B1 sodium fluoride / r2SCAN meta-GGA / ρ_calc: 2.88 g/cc / energy above the convex hull of competing phases: -639 meV/atom / atomization energy per atom: 3.93 eV per atom [experiment: density = 2.79 g/cm³ (cubic, single crystal, 298 K), cohesive energy = 760 kJ/mol (atomization energy of the solid, per formula unit)]
Ti2MoBi (space group I4/mmm) / r2SCAN meta-GGA / ρ_calc: 7.83 g/cc / energy above the convex hull of competing phases: 149 meV/atom / atomization energy per atom: 4.38 eV per atom / D(EF): 0.76 per eV per atom
TlEr3(C2O4)2(HPO3)4·8H2O (space group P1) / r2SCAN meta-GGA / ρ_calc: 3.68 g/cc / energy above the convex hull of competing phases: 140 meV/atom
AcPd2Ga3 (space group P6/mmm) / r2SCAN meta-GGA / ρ_calc: 9.37 g/cc / energy above the convex hull of competing phases: 37 meV/atom / atomization energy per atom: 4.12 eV per atom / D(EF): 0.39 per eV per atom
Gd3Y2Pt2Pb (space group C2/m) / r2SCAN meta-GGA / ρ_calc: 9.77 g/cc / energy above the convex hull of competing phases: 86 meV/atom / atomization energy per atom: 5.17 eV per atom / D(EF): 0.61 per eV per atom
diiron phosphide (space group P-62m) / r2SCAN meta-GGA / ρ_calc: 7.21 g/cc / energy above the convex hull of competing phases: 19 meV/atom / atomization energy per atom: 4.54 eV per atom / D(EF): 0.44 per eV per atom [experiment: density = 6.8 g/cm³ (hexagonal, 298 K)]
Na2CN2 (space group C2/m) / r2SCAN meta-GGA / ρ_calc: 2.24 g/cc / energy above the convex hull of competing phases: -161 meV/atom / atomization energy per atom: 4.45 eV per atom
zircon-type thulium orthovanadate / r2SCAN meta-GGA / ρ_calc: 6.15 g/cc / energy above the convex hull of competing phases: -151 meV/atom
SrRu2Ge2 (space group I4/mmm) / DFT (PBE) / ρ_calc: 7.36 g/cc / energy above the convex hull of competing phases: -123 meV/atom / atomization energy per atom: 4.99 eV per atom / D(EF): 0.40 per eV per atom
NbSBr (space group I-4m2) / r2SCAN meta-GGA / ρ_calc: 4.94 g/cc / atomization energy per atom: 4.79 eV per atom
CaRu2Si2 (space group I4/mmm) / r2SCAN meta-GGA / ρ_calc: 5.88 g/cc / atomization energy per atom: 5.59 eV per atom / D(EF): 0.289 per eV per atom
LiGaSi2N4 (space group I-42m) / r2SCAN meta-GGA / ρ_calc: 4.02 g/cc / energy above the convex hull of competing phases: 95 meV/atom / atomization energy per atom: 5.17 eV per atom
Tl3PaSe4 (space group I-43m) / r²SCAN+rVV10 / ρ_calc: 7.87 g/cc / energy above the convex hull of competing phases: 201 meV/atom / atomization energy per atom: 3.83 eV per atom
ZrCuGe2 (space group P4/nmm) / r2SCAN meta-GGA / ρ_calc: 7.55 g/cc / atomization energy per atom: 4.84 eV per atom / D(EF): 0.402 per eV per atom
LaRh6AlGe3 (space group P-6m2) / r2SCAN meta-GGA / ρ_calc: 9.65 g/cc / energy above the convex hull of competing phases: 30 meV/atom / atomization energy per atom: 5.52 eV per atom / D(EF): 0.41 per eV per atom
Ba2OTe (space group R-3m) / r2SCAN meta-GGA / ρ_calc: 5.62 g/cc / atomization energy per atom: 4.51 eV per atom
Cu5Zn6S9 (space group P3m1) / r2SCAN meta-GGA / ρ_calc: 4.65 g/cc / energy above the convex hull of competing phases: 20 meV/atom / atomization energy per atom: 3.41 eV per atom / D(EF): 0.19 per eV per atom
Al2RhV3O12 (space group C2/m) / r2SCAN meta-GGA / ρ_calc: 4.15 g/cc / energy above the convex hull of competing phases: 10 meV/atom / atomization energy per atom: 5.89 eV per atom
InAlS3 (space group Pnnm) / r²SCAN+rVV10 / ρ_calc: 3.54 g/cc / atomization energy per atom: 4.14 eV per atom
orthorhombic lanthanum scandium oxide (space group Pnma) / r2SCAN meta-GGA / ρ_calc: 5.78 g/cc / energy above the convex hull of competing phases: -63 meV/atom / atomization energy per atom: 7.13 eV per atom [experiment: density = 5.786 g/cm³ (perovskite, from unit-cell volume)]
K2Pd3As (space group P63/mmc) / r2SCAN meta-GGA / ρ_calc: 6.45 g/cc / energy above the convex hull of competing phases: 140 meV/atom / atomization energy per atom: 3.01 eV per atom / D(EF): 0.37 per eV per atom
ordered TiTa0.5Nb0.5 (space group Immm) / r²SCAN+rVV10 / ρ_calc: 8.74 g/cc / energy above the convex hull of competing phases: 66 meV/atom / atomization energy per atom: 6.17 eV per atom / D(EF): 1.33 per eV per atom
Eu2AsSe (space group P4/mmm) / r²SCAN+rVV10 / ρ_calc: 6.91 g/cc / energy above the convex hull of competing phases: 4 meV/atom / atomization energy per atom: 4.53 eV per atom / D(EF): 1.35 per eV per atom
lithium cesium tungstate (space group P31c) / r2SCAN meta-GGA / ρ_calc: 4.71 g/cc / energy above the convex hull of competing phases: 9 meV/atom / atomization energy per atom: 5.48 eV per atom
ScPt2In (space group Fm-3m) / r2SCAN meta-GGA / ρ_calc: 13.02 g/cc / energy above the convex hull of competing phases: 12 meV/atom / atomization energy per atom: 5.44 eV per atom / D(EF): 0.43 per eV per atom
tungsten(VI) dioxydiiodide (space group Imm2) / r2SCAN meta-GGA / ρ_calc: 6.16 g/cc / energy above the convex hull of competing phases: -28 meV/atom / atomization energy per atom: 4.57 eV per atom [experiment: WO2I2 (monoclinic): density = 6.39 g/cm³ (298 K)]
PbZn4Cl12 (space group P312) / rev-vdW-DF2 / ρ_calc: 3.76 g/cc / energy above the convex hull of competing phases: 59 meV/atom
LaPdIn (space group P-62m) / r2SCAN meta-GGA / ρ_calc: 8.23 g/cc / energy above the convex hull of competing phases: -45 meV/atom / atomization energy per atom: 4.36 eV per atom / D(EF): 0.92 per eV per atom
Rb4TiO4 (space group P-421c) / r2SCAN meta-GGA / ρ_calc: 3.94 g/cc / energy above the convex hull of competing phases: 36 meV/atom / atomization energy per atom: 4.30 eV per atom
delafossite LuAgO2 (space group R-3m) / r²SCAN+rVV10 / ρ_calc: 8.48 g/cc / energy above the convex hull of competing phases: 10 meV/atom / atomization energy per atom: 5.86 eV per atom
strontium hafnium oxide (space group Pnma) / r2SCAN meta-GGA / ρ_calc: 7.64 g/cc / energy above the convex hull of competing phases: -49 meV/atom / atomization energy per atom: 6.99 eV per atom [experiment: density = 7.6 g/cm³ (orthorhombic perovskite)]
Na3ErCl6 (space group C2/m) / r2SCAN meta-GGA / ρ_calc: 2.83 g/cc / energy above the convex hull of competing phases: -1 meV/atom